First-principles data

At the DFT-r2SCAN level, Sr3SiO in Imma, #74 shows a theoretical density of 3.99 g cm⁻³, a ΔE vs. competing phases of -17 meV/atom and an E_coh per atom of 4.06 eV per atom.
According to r²SCAN+rVV10, CsPbSn4 in P6/mmm, #191 has a formation enthalpy of -0.12 eV per atom.
At the AMSET in r²SCAN with spin-orbit coupling level, aurous chloride in Cmme, #67 (temperature: 300, carriers: holes, doping: 19) shows a p-type Seebeck coefficient S (10¹⁹ cm⁻³, 300 K, AMSET) of 340 μV K⁻¹.
At the DFT-HSE06 level, InGe2Se2Br3 in R3m, #160 shows a computed VBM–CBM gap of 1.88 eV.